Simulation summary

Compound & Symmetry & System & Functional & Remark & Result \\
\hline
(101) surface of α-cristobalite SiO$_2$ with a single-silanol density of 4.9 nm⁻² & - & Zr atom (in C6H18N3O3Zr; bonded to 3 N, and to 2 O of the surface) of the adsorbed product of the step O-Zr(NMe2)3* + O3 → O-Zr(NMe2)2(NMeCH2-OOOH)* (earlier: Zr(NMe2)4 binds at O-H and loses NMe2 as HNMe2), adsorbed at a surface density of 0.61 × 10¹⁴ per cm² & r2SCAN ΔSCF on r2SCAN+rVV10 geometries & its lab check passed, but had no case like this; its calibration, in a metal, may not carry over; the product may have lower forms; less sure for a transition metal in a compound & core-level Zr 3d5/2 binding energy (from the vacuum level of the adsorbate-free surface, calibrated to one measured line) 186.45 eV \\
C vacancy near the interface of nitrided SiO$_2$ on the polar faces of 4H-SiC & - & 3.2 Å into the 4H-SiC from interface 2, the C face, (000-1), of 4H-SiC against nitrided SiO2, at a site bonded to 4 Si, Fermi level at the VBM of 4H-SiC, against graphite & HSE06 & one site in one model; includes a wider rearrangement of the stack; involves a charge that breaks a bond of the interface's own; not checked against measurements & formation energy (charge -1) 5.91 eV; formation energy (charge -2) 9.02 eV \\
reaction Mo(PhEt)2* → Mo(cyclo[C(CHCH3)CHCHCHCHCH])(PhEt)* + H* on Mo(321) precovered with 9.0 NH per nm² & - & 1.67 nm² cell, PhEt: ethylbenzene & RPBE//rev-vdW-DF2 & the layer rearranges into a higher form than its reference, and a lower one may exist; the search may have missed a lower arrangement of the layer & energy of the transition state relative to the gas-phase reactant 4.50 eV \\
hydroxyl-terminated wurtzite ZnO(0001) with bridging OH at a surface density of 5.6 nm⁻² & - & O atom (bonded to H and C, and to Zn of the surface; donating an H bond to O) of intact adsorbed iPrOH, adsorbed at a surface density of 0.92 × 10¹⁴ per cm² & r2SCAN ΔSCF on r2SCAN+rVV10 geometries & the slab has an unscreened polarization field; at best metastable, as a reacted form is lower; a bond of the surface opens & final-state (screening) part of the O 1s shift (relative to the substrate's own line) 1.21 eV \\
gaseous Bi(NH2)2 & - & name: diamidobismuth & binary-encounter-Bethe (BEB) theory on G0W0 levels//ωB97X-D3(BJ) & this method missed its lab check & peak total electron-impact ionization cross section 11.2 Å² \\
the reaction Ru(dmpd)2* → Ru(CH3C(CH)CHC(CH2)CH3)(dmpd)* + H* on Ru(0001) & - & dmpd: 2,4-dimethylpentadienyl & optB88-vdW//rev-vdW-DF2 & the same calculation in rev-vdW-DF2 missed its lab check & activation barrier from the adsorbed reactant 0.29 eV; energy of the transition state relative to the gas-phase reactant -1.13 eV \\
alpha-Al2O3 & R-3c & Ge on Al's site next to Si on Al's site, charge -1, spin 1/2, about C3 symmetry, nucleus: O with 4 Al at 1.87 to 1.99 Å, 2.81 Å from the atom with the most spin, mean of 3 alike & DD-PBE0 on HSE06 geometries & this charge is never the stable one & isotropic ¹⁷O hyperfine coupling a -54.5 MHz; axial ¹⁷O hyperfine coupling b (A∥ = a + 2b) -5.81 MHz; quadrupole coupling eQVzz/h of ¹⁷O 2.47 MHz; net spin on the atom (in its Voronoi cell) 0.052 electrons \\
WS2 & P63/mmc & 2H polytype, in tension along [2-1-10], other stresses relaxed & r2SCAN+rVV10 & - & true tensile stress (at 15% tensile strain) 20.1 GPa \\
boundary diffusion of Bi in fcc Cu along the Σ11 (113)[1-10] symmetric tilt boundary & - & - & r²SCAN & this method missed its lab check & migration barrier of the pair of substitutional Bi and a vacancy on Cu sites (along [1-10]) 1.21 eV; migration barrier of the pair of substitutional Bi and a vacancy on Cu sites (along [33-2]) 1.42 eV \\
N on Si's site near the interface of pseudomorphic Si0.75Ge0.25 on Si(001) & - & in Si$_{0.75}$Ge$_{0.25}$, 2.4 Å from interface 1, bonded to 4 Si atoms & TASK & one site in one model; the same calculation in HSE06 missed its lab check & effective correlation energy U (charge 0) 0.62 eV \\
amorphous In-Zn mixed oxide with a molar In-to-Zn ratio of 1:2 & - & Zn atom (bonded to 5 O; to 4 O without the defect; 3.41 Å from the defect) at an O vacancy holding one H (charge +1; as H on metal; the missing O was bonded to 2 In and 2 Zn; nearest metals Zn at 1.9 Å, In at 2.1 Å, In at 2.2 Å, Zn at 2.7 Å and Zn at 3.4 Å) & r²SCAN & such values missed their lab check; a learned potential made the glass; includes a lasting rearrangement of the glass & quadrupole coupling C_Q of ⁶⁷Zn 31.5 MHz; field-gradient asymmetry η 0.56 \\
wurtzite gallium mononitride & P6$_3$mc, #186 & phosphorus-for-nitrogen substitution adjacent to beryllium in an interstitial position, charge +2, Cs symmetry, local vibrational mode: the 5th highest of 6, in a phonon gap & r²SCAN & - & share of the mode's kinetic energy (on an N 1.70 Å from the defect's Be, the highest in share of 3 such) 0.33; share of the mode's kinetic energy (on an N 1.70 Å from the defect's Be, the 2nd highest in share of 3 such) 0.31; share of the mode's kinetic energy (on the defect's Be) 0.15; share of the mode's kinetic energy (on a Ga 2.30 Å from the defect's Be, the higher in share of 2 such) 0.05; share of the mode's kinetic energy (on a Ga 2.30 Å from the defect's Be, the lower in share of 2 such) 0.04; share of the mode's kinetic energy (on an N 1.70 Å from the defect's Be, the 3rd highest in share of 3 such) 0.02 \\
RP Ca$_5$Ti$_4$O$_{13}$ & - & clamped (fixed-strain) response of stress-free Cmc2_1, a ≤ b on the ideal Ruddlesden-Popper axes, one domain, 0 K & LDA & the same calculation in r2SCAN+rVV10 missed its lab check; functionals disagree over twofold along one direction; the cell is polar, so this may be a frozen ferroelectric's response & static permittivity along a 130; static permittivity along b 130; static permittivity along c 38.1 \\
CH3NC(CH3)NCH2 adsorbed on Al-terminated Ni2Al3(10-11) & - & - & detailed balance with unit sticking on optB88-vdW//rev-vdW-DF2 & the same calculation in rev-vdW-DF2 missed its lab check on binding energies & log10 of the desorption rate constant in s⁻¹ (200 °C) -24.0; log10 of the desorption rate constant in s⁻¹ (300 °C) -16.4; log10 of the desorption rate constant in s⁻¹ (400 °C) -11.1 \\
4H-SiC(000-1):H (1 ML H on the top C layer) after substitution of 3.1 H nm⁻² by Cl & - & cell area 0.98 nm² & r2SCAN+rVV10 & on the hexagonally stacked one of this polytype's two terraces & number of broken back bonds in the cell 0 \\
Mo atom dissolved interstitially in amorphous ZrO$_2$ & - & averaged over cells with only the lowest-energy site of each counted & HSE06 on r2SCAN geometries & not checked against measurements; a learned potential made the glass & transition level above valence band (+5/+4) 2.46 eV; transition level above valence band (+4/+3) 2.81 eV \\
ferroelectric o-phase (Pca21) Hf$_{0.5}$Zr$_{0.5}$O$_2$ (001) layer between two grounded Mo (110) contacts & - & 8 cation planes, ordered alloy film, bcc Mo strained in-plane to the film, monodomain with abrupt interfaces, P from cubic fluorite, top electrode's first atomic layer swapped entirely for Ta, down-polarized (away from the top interface) & RPBE on r2SCAN+rVV10 geometries & not checked against measurements & out-of-plane electric field in the film (negative if it opposes the polarization) 1.1 MV/cm \\
HfO2 on Ge(001) & - & Ge dangling bond (backed by three Ge) (charge 0; spin moment 1 μB; 0.4 Å into the Ge from the interface; nearest its centre are Ge at 0.0 Å, Ge at 2.5 Å and Ge at 2.5 Å) in a stack & PBEsol on HSE06 geometries & atoms' shifts narrowly missed their lab check; one small model of the interface; includes a wider rearrangement of the stack & initial-state Ge 2p binding-energy shift caused by the defect (one atom 3.7 Å from the defect's centre) 0.00 eV; initial-state Ge 2p binding-energy shift caused by the defect (one atom 3.8 Å from the defect's centre) 0.02 eV; initial-state Hf 4f binding-energy shift caused by the defect (one atom 3.9 Å from the defect's centre) 0.17 eV; initial-state Ge 2p binding-energy shift caused by the defect (one atom 4.0 Å from the defect's centre) -0.03 eV; initial-state O 1s binding-energy shift caused by the defect (one atom 4.0 Å from the defect's centre) 0.13 eV; initial-state Hf 4f binding-energy shift caused by the defect (one atom 4.0 Å from the defect's centre) 0.15 eV \\
hafnium zirconate & Pc, #7 & lanthanum-for-zirconium substitution, total spin moment of 3 μB in the +2 charge state and 2 μB in the +1 charge state & HSE06 & the same atoms are lower as another defect; the spin is unsure; from an extrapolated curve; such values missed their lab check & relaxation energy (charge +2, from the geometry of charge +1) 1.07 eV; Huang Rhys factor (charge +2, from the geometry of charge +1) 31 \\
hydroxylated (-111)-oriented monoclinic HfO$_2$ surface with 2.3 × 10¹⁴ terminal and 2.3 × 10¹⁴ bridging OH per cm² & - & band of the O-H stretch of OH bonded to Hf (one mode per cell) at the reacting site before the step O-H* + TaCl5 → O-TaCl4* + HCl, simulation cell of 1.3 nm² & PBEsol & such values missed their lab check in r2SCAN+rVV10 & harmonic wavenumber 3704 cm-1 \\
a single Zr adatom at a B step (with a triangular microfacet) of Pd(111) & - & - & r2SCAN+rVV10 & this method missed its lab check on barriers; the adatom is metastable, as it's lower once it enters or rearranges the surface; the program warned about an electronic state; the slab's magnetism may be an artefact & hopping barrier on the upper terrace 0.091 eV; barrier for descending the step by a hop, from its upper edge 1.237 eV; Ehrlich-Schwoebel barrier by a hop (descent saddle less terrace saddle) 1.254 eV; barrier for descending the step by exchange, from its upper edge 0.015 eV; Ehrlich-Schwoebel barrier by exchange (descent saddle less terrace saddle) 0.032 eV \\
the reaction Ti(N(CH3)2)3Cp(g) + 13 AlH(CH3)2(g) → Al3Ti(s) + Al(CH3)2Cp(g) + 9 Al(CH3)3(g) + 3 HCN(g) + 19/2 H2(g) & - & - & ωB97M(2) with measured sublimation enthalpies and rev-vdW-DF2's formation energy of the solid & the same calculation in ωB97M-V missed its lab check & reaction enthalpy at 298 K -0.86 eV \\
Si0.5Ge0.5(100)-(2×1), with one Cl on each dimer atom & - & one impact of a neutral 35 eV Ar atom, incident along the normal, aimed at a point 0.1 Å from the middle of the widest gap between the top atoms, on a line that passes 1.85 Å from Ge 1.2 Å below the top and 0.23 Å from Ge 2.5 Å below the top, slab at 0 K, depths below the host's highest atom, negative above it & r2SCAN molecular dynamics & one trajectory, not a mean & kinetic energy of the projectile (at 1 fs) 35.03 eV; kinetic energy of the projectile (at 6 fs) 34.98 eV; kinetic energy of the projectile (at 11 fs) 34.71 eV; kinetic energy of the projectile (at 16 fs) 34.17 eV; kinetic energy of the projectile (at 21.1 fs) 33.82 eV; kinetic energy of the projectile (at 26.2 fs) 34.01 eV \\
low-density amorphous InGaZnO$_4$ (4.75 g/cm³) & - & H atom (neighbours In at 1.74 Å (which has 4 O); nearest O at 2.63 and 3.11 Å; H at 1.71 Å) at two interstitial H from a split H2 (charge 0; as one H on metal and a hydroxyl; the metals nearest to either H are In at 1.7 Å, Zn at 2.4 Å, Zn at 2.4 Å, In at 2.8 Å and Zn at 3.4 Å) & HSE06 on r2SCAN geometries & such values missed their lab check, which had only other elements; a learned potential made the glass; the structure isn't a minimum in HSE06 & quadrupole coupling C_Q of ²H 0.059 MHz; field-gradient asymmetry η 0.14 \\
bare Co(0001) & - & Ti atom (in Cl2Ti; bonded to 2 Cl, and to 4 Co of the surface) of the adsorbed product of the step TiCl3* → TiCl2* + Cl* (earlier: TiCl4 dissociates at its bond to Cl), coverage 1.19 per nm² & r2SCAN ΔSCF on r2SCAN+rVV10 geometries & not checked against measurements; the product may have lower forms; about the mean of a spin-split line; less sure for a transition metal in a compound & core-level Ti 2p3/2 binding-energy shift (relative to Ti bonded to 4 Cl in gaseous TiCl4, after adding the adsorbate-free surface's work function) -5.95 eV; initial-state part of the Ti 2p3/2 shift (relative to Ti bonded to 4 Cl in gaseous TiCl4, after adding the adsorbate-free surface's work function) -2.03 eV; final-state (screening) part of the Ti 2p3/2 shift (relative to Ti bonded to 4 Cl in gaseous TiCl4, after adding the adsorbate-free surface's work function) -3.92 eV \\
BAs (F-43m) with C on 3.12% of the As sites (1.1×10²¹ cm⁻³) & - & periodic array of neutral dopants, at the undoped r2SCAN lattice, no spin-orbit coupling & HSE06 on r2SCAN geometries & not checked against measurements & Fermi level below the valence band edge (undoped host with as many holes in jellium) 0.392 eV \\
the gas-phase ligand exchange TaHBr4 + SiH4 → TaH2Br3 + SiH3Br & - & - & PW6B95-D3(BJ)//ωB97X-D3(BJ) & not checked against measurements & activation enthalpy at 298 K (from separated reactants, singlet path) 75.9 kJ/mol \\
oxygen vacancy (V_O) close to the interface between amorphous HfO$_2$ and amorphous SiO$_2$ & - & 1.3 Å into the amorphous HfO2 from interface 2, total charge 0, reaction: the O vacancy + H2 → 2 H on its cations & HSE06 & one path at one site in one model; not checked against measurements & energy of the initial state relative to the neutral site alone and H2 in the gas 1.50 eV; energy of the transition state relative to the neutral site alone and H2 in the gas 1.66 eV; energy of the final state relative to the neutral site alone and H2 in the gas -0.69 eV \\
CuAu & P4/mmm, #123 & brittle cleavage parallel to the (110) crystallographic plane, L10 structure, with a stepped cut in a cell of 2.84 × 7.18 Å & PBEsol on rescaled r2SCAN geometries & not checked against measurements & relaxed work of separation (both faces together, for the lowest structure found in r2SCAN) 2.84 J/m² \\
magnesium monoxide & Fm-3m, #225 & gold-for-magnesium substitution, total spin moment of 0 μB in the +3 charge state and 1 μB in the +2 charge state & DD-r2SCAN & such barriers missed their lab check, and real ones can be far lower & classical capture barrier from the configuration-coordinate curves (hole capture at charge +2) 0.00 eV; Marcus capture barrier (hole capture at charge +2) 0.00 eV \\
slab of GaN with Si$_3$N$_4$-covered polar faces & - & N vacancy (charge +3; 5.3 Å into the amorphous Si3N4 from the interface at the N face (000-1) of GaN; nearest its centre are Si at 1.9 Å, N at 2.3 Å and N at 2.3 Å) in a stack & PBEsol on HSE06 geometries & atoms' shifts narrowly missed their lab check; one small model of the interface; includes a wider rearrangement of the stack & initial-state Si 2p binding-energy shift caused by the defect (one atom 1.9 Å from the defect's centre) 1.47 eV; initial-state N 1s binding-energy shift caused by the defect (one atom 2.3 Å from the defect's centre, the lower in value of 2 sorts there) 0.25 eV; initial-state N 1s binding-energy shift caused by the defect (one atom 2.3 Å from the defect's centre, the higher in value of 2 sorts there) 1.20 eV; initial-state N 1s binding-energy shift caused by the defect (one atom 2.6 Å from the defect's centre) 1.12 eV; initial-state Si 2p binding-energy shift caused by the defect (one atom 2.7 Å from the defect's centre) 0.41 eV; initial-state N 1s binding-energy shift caused by the defect (one atom 2.8 Å from the defect's centre, the lower in value of 2 sorts there) 0.64 eV \\
Si-terminated HfSi(210) (lattice constants b < c < a) with adsorbed CH$_3$CH$_2$C & - & - & RPBE//rev-vdW-DF2 & the same calculation in rev-vdW-DF2 missed its lab check & formation energy (against CH4(g) and H2(g)) 3.18 eV \\